Crystal & Symmetry & System & Method & Remark & Result & expt. \\
\hline
Mg2CdS2Se & Cmc2_1 & - & HISS & - & computed band gap 3.9 eV & - \\
Ba5Nb4O15 & P-3m1 & - & HSE & - & computed band gap 4.2 eV & band gap = 3.8 eV \\
Ti2Ta2AlC3 & P3m1 & O_C (site 4 of 6), doped with 16.7% oxygen & GGA-PBEsol & - & density of states within about 0.4 eV of the Fermi level 0.349 states/eV per atom & - \\
YPdAs & P6_3mc & - & GGA-PBEsol & - & bulk modulus 112 GPa & - \\
Ca6AgGa5 & Cmmm & (010) surface plane, film thickness 23.0 Å & HSEsol & - & work function 3.4 eV & - \\
Hf2TiS4Se2 & C2/m & freestanding sheet, thickness of 2 layers & HSE06+D3 & - & computed smallest direct gap 1.117 eV & - \\
Pt3Sn & P6_3/mmc & (10-10) surface plane, film thickness 9.8 Å & DFT-LDA & - & work function 5.0 eV & - \\
Cu2Ge & P4/nmm & (001) surface plane, film thickness 11.9 Å & rMS-RPBEl & - & work function 4.5 eV & - \\
Mg3Pb4S7 & R-3m & V_S⁰ (site 4 of 4), 42-atom host supercell & DFT-LDA & - & computed gap between filled and empty levels 0.000 eV & - \\
TiPdZn2 & F-43m & (110) surface plane, film thickness 10.8 Å & r²SCAN & - & density of states within about 0.2 eV of the Fermi level 0.538 states/eV per atom & - \\
Ge2SnF8 & - & Sn_Ge⁰ in a sheet, 33-atom host supercell & HSE & - & computed widest gap near the Fermi level 4.931 eV; computed gap between filled and empty levels 4.931 eV & - \\
In2CrMnO6 & P1 & neutral O vacancy (site 2 of 6), 30-atom cell & r²SCAN & - & net spin moment of the cell 21 μB; largest spin moment on one atom 3.905 μB & - \\
CaF2-type CoSi2 & - & Cr_Co, site fraction 1/8 & mBEEF & doubtful: it includes the strain energy of another functional's geometry & substitution energy 2.4 eV & - \\
La4N2Se3 & C2/c & Cl_Se (14-fold site), site fraction 1/12 & AM05 & doubtful: it includes the strain energy of another functional's geometry & substitution energy -0.1 eV & - \\
AgCu5 & P4/mmm & (110) surface plane, film thickness 7.5 Å & GGA-PBEsol & - & work function 4.7 eV & - \\
purple plague (AuAl2) & - & - & DFT-LDA & - & density of states within about 0.4 eV of the Fermi level 0.296 states/eV per atom & - \\
V5Cr & Cmmm & (100) surface plane, film thickness 6.2 Å & GGA-PBEsol & - & surface energy 2.9 J/m2 & - \\
MgSc3Ir2 & P4/mmm & - & GGA-PBEsol & without LO-TO splitting & highest zone-center phonon frequency 317 cm-1 & - \\
Cs2TlTiBr6 & I4/mmm & - & PBE0 & - & largest spin moment on one atom 0.913 μB & - \\
Ag8Zn2Ga & C2/m & - & r2SCAN+SOC & - & computed band gap 0.0 eV & - \\
Ba2Zn4AlSn3 & P-4m2 & - & HSE & - & computed band gap 0.0 eV & - \\
Mn2CoAl & F-43m & Ag_Mn (next to 4 Co and 4 Mn), site fraction 1/16 & GGA-PBEsol & doubtful & substitution energy 2.3 eV & - \\
CoPdNi & C2/m & (100) surface plane, film thickness 21.3 Å & HISS & - & density of states within about 0.2 eV of the Fermi level 0.258 states/eV per atom; spin polarisation near the Fermi level -20.66 %; largest spin moment on one atom 2.361 μB & - \\
CdAs2 & Pna2_1 & (010) surface plane, film thickness 8.5 Å & r²SCAN & - & surface energy 0.7 J/m2 & - \\